Computed values

Q: What does rev-vdW-DF2 on r²SCAN+rVV10 geometries give for one CO2 molecule in amorphous As2Se3 network (most stable site in a single supercell, center 3.07 Å from the nearest unperturbed host atom, shortest guest–host distance d(O–Se) = 3.29 Å) (remark: not checked against measurements; a learned potential made the glass)?
A: The solution energy (from the free gas, negative if bound) is -0.36 eV.

Q: What does DFT-r2SCAN give for the Sb_i defect in Ti3SiC2 [P6_3/mmc, #194] (remark: not checked against measurements; it pushes an atom of Si off its site)?
A: The solution energy (against bulk Sb) is 1.45 eV.

Q: What does r²SCAN+rVV10 on rescaled r²SCAN geometries give for the V_Si–Ar complex in ZrSi2 [Cmcm, #63] (lowest of the distinct Si sites, Ar neighbours 12×Si and 4×Zr, vacancy formation energy included, references: Ar gas and elemental Si for the removed atom) (remark: not checked against measurements)?
A: The solution energy (without zero-point energy) is 5.33 eV and the solution energy (with zero-point energy from r2SCAN) is 5.35 eV.

Task: estimate the DFT-r2SCAN result for Ar trapped at a vacancy of Ru in Ru2Al3 [I4/mmm] (Ar next to 9 Al and 5 Ru, including the vacancy's formation, Ar taken from Ar gas, removed Ru referred to the pure element) (remark: not checked against measurements).
Answer: solution energy (without zero-point energy) 8.81 eV and solution energy (with zero-point energy) 8.84 eV

Q: What does PBEsol on r²SCAN geometries give for interstitial Ir in TaN [P-6m2] (remark: not checked against measurements; it pushes an atom of N off its site)?
A: The solution energy (against bulk Ir) is 12.38 eV.

Task: estimate the r²SCAN+rVV10 result for one Kr atom in amorphous organosilicate dielectric (SiCOH) containing one -CH3 group per silicon atom (simulated as Si22C22O33H66) (most stable site in a single supercell, center 2.64 Å from the nearest unperturbed host atom, shortest guest–host distance d(Kr–H) = 2.80 Å) (remark: not checked against measurements; the glass is a bond-switching model).
Answer: solution energy (from the free gas, negative if bound) -0.22 eV and zero-point correction to the solution energy 0.01 eV

Q: What does r²SCAN+rVV10 on rescaled r²SCAN geometries give for interstitial B in Ti5Si3 [P63/mcm] (most stable site, B next to 6 Ti, B taken from α-rhombohedral B) (remark: not checked against measurements)?
A: The solution energy (without zero-point energy) is -1.11 eV.

Q: What does optB86b-vdW on r²SCAN geometries give for the Y_Al defect in Al [Fm-3m, #225] (remark: not checked against measurements)?
A: The solution energy (against bulk Y) is -0.48 eV.

Task: estimate the PBEsol on r²SCAN geometries result for the Os_Nb defect in Nb4N3 [I4/mmm, #139] (most stable of the symmetry-inequivalent sites, chemical-potential limits from the pure elements or the onset of spontaneous vacancies, other compounds neglected) (remark: not checked against measurements).
Answer: solution energy (Nb-rich, Os from bulk Os) 2.91 eV and solution energy (N-rich, Os from bulk Os) 0.87 eV

Task: estimate the optB86b-vdW on r²SCAN geometries result for the Hf_Ta defect in Ta [Im-3m, #229] (remark: not checked against measurements).
Answer: solution energy (against bulk Hf) 0.40 eV

Q: What does DFT-r2SCAN give for interstitial Mn in Ta5N6 [P63/mcm] (remark: not checked against measurements; the ideal crystal is unstable in this method; a structure wasn't relaxed in its final electronic state; the lone guest isn't fully relaxed)?
A: The solution energy (against bulk Mn) is 1.48 eV.

Q: What does RPBE on r²SCAN geometries give for the Mo_Ir defect in IrO2 [P4_2/mnm, #136] (remark: not checked against measurements)?
A: The solution energy (against bulk Mo and bulk Ir) is -3.17 eV.

Q: What does DFT-r2SCAN give for the Bi_Ti defect in TiC [Fm-3m, #225] (remark: not checked against measurements)?
A: The solution energy (against bulk Bi and bulk Ti) is 9.74 eV.

Q: What does RPBE on rescaled r²SCAN geometries give for interstitial N in Ta2AlC [P63/mmc] (most stable site, N next to 3 Al and 2 Ta, N taken from NH3 with release of H2) (remark: not checked against measurements)?
A: The solution energy (without zero-point energy) is -0.12 eV and the solution energy (with zero-point energy from r2SCAN) is -0.51 eV.

Q: What does RPBE on r²SCAN geometries give for the Y_Si defect in TiSi2 [Fddd, #70] (element-rich limits at μi = μi(pure element) or where a vacancy formation energy reaches zero, other compounds neglected) (remark: not checked against measurements)?
A: The solution energy (Ti-rich, Y from bulk Y) is 1.48 eV and the solution energy (Si-rich, Y from bulk Y) is 2.26 eV.

Q: What does DFT-r2SCAN give for the V_Si–S complex in Mo3Si [Pm-3n, #223] (sulfur absorbed from gaseous S2 at a site bordered by 12 Mo, counting the cost of creating the vacancy by moving one Si to its elemental phase) (remark: not checked against measurements)?
A: The solution energy (without zero-point energy) is 1.92 eV and the solution energy (with zero-point energy) is 1.93 eV.

Q: What does PBEsol on rescaled r²SCAN geometries give for the V_Ni–Br complex in Ni2Al3 [P-3m1, #164] (bromine absorbed from gaseous Br2 at a site bordered by 7 Al, counting the cost of creating the vacancy by moving one Ni to its elemental phase) (remark: not checked against measurements)?
A: The solution energy (without zero-point energy) is 3.57 eV and the solution energy (with zero-point energy from r2SCAN) is 3.59 eV.

Q: What does RPBE on rescaled r²SCAN geometries give for Br trapped at a vacancy of Hf in HfN [Fm-3m] (Br next to 6 N and 4 Hf, including the vacancy's formation, Br taken from Br2 gas, removed Hf referred to the pure element) (remark: not checked against measurements)?
A: The solution energy (without zero-point energy) is 6.34 eV and the solution energy (with zero-point energy from r2SCAN) is 6.37 eV.

Q: What does RPBE on r²SCAN geometries give for the In_i defect in WC [P-6m2, #187] (remark: not checked against measurements; it pushes an atom of C off its site)?
A: The solution energy (against bulk In) is 14.35 eV.

Q: What does RPBE on r²SCAN geometries give for the Re_Mo defect in MoN [Pnma, #62] (element-rich limits at μi = μi(pure element) or where a vacancy formation energy reaches zero, other compounds neglected) (remark: not checked against measurements; the perfect host can distort, which makes this less sure)?
A: The solution energy (Mo-rich, Re from bulk Re) is 1.33 eV and the solution energy (N-rich, Re from bulk Re) is 0.89 eV.

Task: estimate the r²SCAN+rVV10 on rescaled r²SCAN geometries result for F trapped at a vacancy of B in HfB2 [P6/mmm] (F next to 3 Hf and 4 B, including the vacancy's formation, F taken from HF with release of H2, removed B referred to the pure element) (remark: not checked against measurements).
Answer: solution energy (without zero-point energy) 5.53 eV and solution energy (with zero-point energy from r2SCAN) 5.51 eV

Task: estimate the PBEsol on r²SCAN geometries result for an additional Ni atom in F-doped silica glass (SiOF) with 7% F (charge state +1, EF at midgap, averaged over the lowest-energy site of each cell) (remark: not checked against measurements; the glass is a bond-switching model).
Answer: solution energy (against bulk Ni) 3.13 eV and solution energy (against a free Ni atom) -2.33 eV

Q: What does optB86b-vdW on r²SCAN geometries give for the Ir_V defect in V2N [P-31m, #162] (remark: not checked against measurements)?
A: The solution energy (against bulk Ir and bulk V) is 2.68 eV.

Q: What does PBEsol on r²SCAN geometries give for an Re atom inserted into amorphous Ti38B25N37 (initially placed in the largest voids and relaxed, averaged over sites) (remark: not checked against measurements; a learned potential made the glass)?
A: The solution energy (against bulk Re) is 0.51 eV.

Q: What does DFT-r2SCAN give for an Bi atom inserted into amorphous NbN (initially placed in the largest voids and relaxed, averaged over sites) (remark: not checked against measurements; a learned potential made the glass; the glass settled further at some sites)?
A: The solution energy (against bulk Bi) is 2.55 eV.

Task: estimate the DFT-r2SCAN result for the Cd_W defect in W [Pm-3n, #223] (energetically preferred site among the inequivalent ones) (remark: not checked against measurements).
Answer: solution energy (against bulk Cd) 2.41 eV

Q: What does RPBE on r²SCAN geometries give for the Ga_Ti defect in TiN [Fm-3m, #225] (remark: not checked against measurements)?
A: The solution energy (against bulk Ga and bulk Ti) is 4.22 eV.

Q: What does optB86b-vdW on r²SCAN geometries give for the Pt_Rh defect in RhSi [Pnma, #62] (remark: not checked against measurements)?
A: The solution energy (against bulk Pt and bulk Rh) is 0.16 eV.

Task: estimate the r²SCAN+rVV10 on rescaled r²SCAN geometries result for interstitial C in TaSi2 [P6222] (most stable site, C next to 2 Si and 1 Ta, C taken from CH4 with release of H2) (remark: not checked against measurements).
Answer: solution energy (without zero-point energy) 4.72 eV and solution energy (with zero-point energy from r2SCAN) 4.19 eV

Q: What does DFT-r2SCAN give for the Ni_C defect in MoC [P-6m2, #187] (remark: not checked against measurements)?
A: The solution energy (against bulk Ni and diamond) is 4.82 eV.

Q: What does PBEsol on rescaled r²SCAN geometries give for the V_Al–He complex in Ni3Al [Pm-3m, #221] (He coordinated by 12 Ni, vacancy formation energy included, He referenced to He gas and removed Al to elemental Al) (remark: not checked against measurements; run without spin, though r2SCAN would give the crystal moments)?
A: The solution energy (without zero-point energy) is 5.53 eV and the solution energy (with zero-point energy from r2SCAN) is 5.61 eV.

Task: estimate the PBEsol on r²SCAN geometries result for the Ge_V defect in V2AlC [P6_3/mmc, #194] (remark: not checked against measurements).
Answer: solution energy (against bulk Ge and bulk V) 3.82 eV